DFT results

According to r2SCAN, of the electrons alone, at long wavelengths, RbBi2F7 in #59 has a refractive index (RI) of 1.628 and a linear birefringence of 0.056.